Calculated properties

Q: What does r2SCAN give for a (100) slab of cubic Ca₆Sn₂O in Fm3̄m, no. 225 (remark: may be polar)?
A: The surface energy is 0.90 J/m2.

Q: What does r2SCAN give for a (110) slab of monoclinic Ag₂BeSiS₄ in Pc, no. 7?
A: The surface energy is 0.33 J/m2.

Q: What does r2SCAN give for a (110) slab of orthorhombic LiAlTiO₄ in Imma, no. 74 (remark: may be polar)?
A: The surface energy is 1.34 J/m2.

Q: What does r2SCAN give for a (221) slab of tetragonal CaPd₄Sb₂ in P4₂/mnm, no. 136?
A: The surface energy is 0.94 J/m2.

Q: What does r2SCAN give for the (02-21) surface of Ba8La15WO32 in R-3m?
A: The surface energy is 0.69 J/m2.

Task: estimate the r2SCAN+rVV10 result for the (103) surface of TlBa8Ag7Te8F8 in I-4m2.
Answer: surface energy 0.53 J/m2

Task: estimate the r2SCAN result for the (114) surface of MnCuAl2 in I4/mmm.
Answer: surface energy 1.39 J/m2

Task: estimate the r2SCAN result for a (101) slab of triclinic Zr₄Mo₇SeO₃₂ in P1, no. 1.
Answer: surface energy 0.64 J/m2

Task: estimate the r2SCAN+rVV10 result for a (112̄0) slab of rhombohedral SnGe₃Te₄ in R3m, no. 160.
Answer: surface energy 0.42 J/m2

Task: estimate the r2SCAN result for the (10-3) surface of Pd5Se4 in P21/c.
Answer: surface energy 0.58 J/m2

Task: estimate the r2SCAN result for a (110) slab of tetragonal Mg₈Hg₁₆Cd₇SnS₃₂ in I4̄2m, no. 121.
Answer: surface energy 0.35 J/m2

Q: What does r2SCAN+rVV10 give for the (001) surface of TlCuTe in P21/m?
A: The surface energy is 0.24 J/m2.

Task: estimate the r2SCAN result for the (110) surface of MgTa2N4 in Cmcm.
Answer: surface energy 1.64 J/m2

Q: What does r2SCAN+rVV10 give for a (101̄1) slab of trigonal Sb₄SiSe₇ in P3̄m1, no. 164 (remark: perhaps lowered by a distortion)?
A: The surface energy is 0.30 J/m2.

Task: estimate the r2SCAN result for a (010) slab of orthorhombic Ni₃RuSi₂ in Pmc2₁, no. 26 (spin polarisation off).
Answer: surface energy 2.15 J/m2

Q: What does r2SCAN give for a (010) slab of orthorhombic La₂Ti₂O₇ in Cmc2₁, no. 36?
A: The surface energy is 0.67 J/m2.